Calculated properties

Task: estimate the HSEsol result for HfMo6Ta5 (001) [Immm] (20.4 Å film) (remark: doubtful: it includes the strain energy of another functional's geometry).
Answer: surface formation energy 3.13 J m⁻²

Q: What does HSE06 give for GeI3Tl (010) [Pnma] (8.6 Å film)?
A: The surface formation energy is 0.07 J m⁻².

Q: What does r²SCAN-L give for SSc6Se5 (010) [C2/m] (17.1 Å film) (remark: doubtful: it includes the strain energy of another functional's geometry)?
A: The surface formation energy is 0.81 J m⁻².

Q: What does r²SCAN+rVV10 give for the (110) surface of CaNiIn4 [Cmcm] (8.5 Å film)?
A: The surface formation energy is 1.08 J m⁻².

Q: What does HSE06 give for N2OZr2 (010) [C2/m] (8.5 Å film)?
A: The surface formation energy is 1.26 J m⁻².

Q: What does HSE06 give for AuKO2 (100) [Cmcm] (6.5 Å film)?
A: The surface formation energy is 0.21 J m⁻².

Q: What does MACE-MPA-0 (machine-learned potential) give for FeGeRh2 (100) [I4/mmm] (4.0 Å film)?
A: The surface formation energy is 1.58 J m⁻².

Task: estimate the HSE06 result for Au2Sn2Sr (010) [P2_1/m] (9.2 Å film) (remark: doubtful: it includes the strain energy of another functional's geometry).
Answer: surface formation energy 0.65 J m⁻²